Simulation summary

With DFT-PBEsol, we obtain for Ti_4 on clean rutile TiO$_{2}$(110) (unreacted with the surface) (remark: the same calculation in r2SCAN+rVV10 missed its lab check; a larger cell may hold a lower, longer shape; rests on an intact structure that is metastable against reacting with the surface; its magnetic state differs between methods; depends on the slab's thickness) an energy of the non-flat (heaped or upright) geometry referenced to the flat-lying geometry of 2.12 eV. Calculations on a 3-atom In cluster on monolayer MoSe2 (unreacted with the surface) with DFT-PBEsol (remark: the same calculation in r2SCAN+rVV10 missed its lab check) yield an energy of the non-flat (heaped or upright) geometry referenced to the flat-lying geometry of 0.36 eV. With r2SCAN+rVV10, we obtain for a cluster of 2 Ag atoms on α-cristobalite SiO$_{2}$(101) terminated by 2.4 OSi(CH3)3 and 2.4 OH groups per square nanometer (unreacted with the surface) (remark: this method missed its lab check; may include a change of the surface itself; an atom lies within the surface; the flat form isn't level) an energy of the non-flat (heaped or upright) geometry referenced to the flat-lying geometry of 0.10 eV. With rev-vdW-DF2, we obtain for a cluster of 4 Ni atoms on Si(111) with each top Si atom bonded to one CH$_{3}$ (unreacted with the surface) (remark: the same calculation in r2SCAN+rVV10 missed its lab check; an atom lies within the surface; the lowest form lies wholly beneath the top layer; the flat form isn't level) an energy of the non-flat (heaped or upright) geometry referenced to the flat-lying geometry of 0.28 eV. With rev-vdW-DF2, we obtain for Nb_5/α-Al$_{2}$O$_{3}$(0001) (clean surface) (unreacted with the surface) (remark: the same calculation in r2SCAN+rVV10 missed its lab check; the flat form isn't level) an energy of the non-flat (heaped or upright) geometry referenced to the flat-lying geometry of -0.02 eV. With r2SCAN+rVV10, we obtain for Mn_6 on clean β-Si$_{3}$N$_{4}$(0001) (unreacted with the surface) (remark: this method missed its lab check; an atom lies within the surface; the program warned about an electronic state; the surface is metastable, as it has a lower form; the flat form isn't level) an energy of the non-flat (heaped or upright) geometry referenced to the flat-lying geometry of 0.89 eV. Calculations on an adsorbed Sn4 cluster on otherwise adsorbate-free wurtzite ZnO(10$\bar{1}$0) (unreacted with the surface) with HSE06+D3(BJ)//r2SCAN+rVV10 (remark: the same calculation in r2SCAN+rVV10 missed its lab check) yield an energy of the non-flat (heaped or upright) geometry referenced to the flat-lying geometry of 0.77 eV. With rev-vdW-DF2, we obtain for Nb_4 cluster supported on a MoTe$_{2}$ monolayer (unreacted with the surface) (remark: the same calculation in r2SCAN+rVV10 missed its lab check) an energy of the non-flat (heaped or upright) geometry referenced to the flat-lying geometry of -0.51 eV. With r2SCAN+rVV10, we obtain for a 4-atom Re cluster on monolayer h-BN (unreacted with the surface) (remark: this method missed its lab check; the flat form isn't level) an energy of the non-flat (heaped or upright) geometry referenced to the flat-lying geometry of 0.19 eV. Calculations on a 4-atom Zn cluster on Ir(111) (unreacted with the surface) with RPBE (remark: the same calculation in r2SCAN+rVV10 missed its lab check; a larger cell may hold a lower, longer shape) yield an energy of the non-flat (heaped or upright) geometry referenced to the flat-lying geometry of 0.74 eV. With DFT-PBEsol, we obtain for the Zn_3 cluster on H-terminated 4H-SiC(0001) (one H per top-layer Si atom) (unreacted with the surface) (remark: the same calculation in r2SCAN+rVV10 missed its lab check; the heaped form may be barely stable, or a saddle) an energy of the non-flat (heaped or upright) geometry referenced to the flat-lying geometry of 0.19 eV. With r2SCAN+rVV10, we obtain for Mg_2/1T-HfS$_{2}$ (monolayer) (unreacted with the surface) (remark: this method missed its lab check; the program warned about an electronic state) an energy of the non-flat (heaped or upright) geometry referenced to the flat-lying geometry of 0.44 eV. With DFT-PBEsol, we obtain for an adsorbed 2-atom Au cluster on hydroxylated monoclinic-phase HfO$_{2}$($\bar{1}$11) carrying 2.3 terminal and 2.3 bridging OH per nm² (unreacted with the surface) (remark: the same calculation in r2SCAN+rVV10 missed its lab check) an energy of the non-flat (heaped or upright) geometry referenced to the flat-lying geometry of 0.54 eV. Calculations on Pd ad-cluster of 5 atoms on Ag(111) (unreacted with the surface) with r2SCAN+rVV10 (remark: this method missed its lab check; rests on an intact structure that is metastable against reacting with the surface) yield an energy of the non-flat (heaped or upright) geometry referenced to the flat-lying geometry of 0.86 eV. With r2SCAN+rVV10, we obtain for Au_2/InP(110) (clean surface) (unreacted with the surface) (remark: this method missed its lab check) an energy of the non-flat (heaped or upright) geometry referenced to the flat-lying geometry of 1.69 eV. With DFT-PBEsol, we obtain for a 6-atom Al cluster on TiN(111), with a full layer of F in the places of the next N (unreacted with the surface) (remark: the same calculation in r2SCAN+rVV10 missed its lab check; rests on an intact structure that is metastable against reacting with the surface; an idealized termination) an energy of the non-flat (heaped or upright) geometry referenced to the flat-lying geometry of -0.92 eV. Calculations on a 5-atom Zn cluster on bare Ge(100), with buckled dimers (p(2×2)) (unreacted with the surface) with rev-vdW-DF2 (remark: the same calculation in r2SCAN+rVV10 missed its lab check) yield an energy of the non-flat (heaped or upright) geometry referenced to the flat-lying geometry of 1.03 eV. With r2SCAN+rVV10, we obtain for a 4-atom Fe cluster on Rh(111) (unreacted with the surface) (remark: this method missed its lab check; the slab's magnetism may be an artefact) an energy of the non-flat (heaped or upright) geometry referenced to the flat-lying geometry of 1.49 eV. Calculations on ruthenium cluster (n = 5) on a bare monoclinic-phase WO$_{3}$(001) substrate (unreacted with the surface) with DFT-PBEsol (remark: the same calculation in r2SCAN+rVV10 missed its lab check; an atom lies within the surface; the flat form isn't level) yield an energy of the non-flat (heaped or upright) geometry referenced to the flat-lying geometry of -0.87 eV. Calculations on Fe6 cluster adsorbed on the bare WC(0001) surface with W termination (unreacted with the surface) with RPBE (remark: the same calculation in r2SCAN+rVV10 missed its lab check; a larger cell may hold a lower, longer shape; its magnetic state differs between methods) yield an energy of the non-flat (heaped or upright) geometry referenced to the flat-lying geometry of 1.17 eV. With DFT-PBEsol, we obtain for a 4-atom Mg cluster on bare GaAs(110) (unreacted with the surface) (remark: the same calculation in r2SCAN+rVV10 missed its lab check; a larger cell may hold a lower, longer shape; the heaped form may be barely stable, or a saddle; the flat form isn't level) an energy of the non-flat (heaped or upright) geometry referenced to the flat-lying geometry of 1.35 eV. Calculations on Zn_5/ZrN(100) (clean surface) (unreacted with the surface) with DFT-PBEsol (remark: the same calculation in r2SCAN+rVV10 missed its lab check; a larger cell may hold a lower, longer shape) yield an energy of the non-flat (heaped or upright) geometry referenced to the flat-lying geometry of 0.23 eV. With DFT-PBEsol, we obtain for Fe_4 cluster supported on a WS$_{2}$ monolayer (unreacted with the surface) (remark: the same calculation in r2SCAN+rVV10 missed its lab check; the flat form isn't level) an energy of the non-flat (heaped or upright) geometry referenced to the flat-lying geometry of -0.97 eV.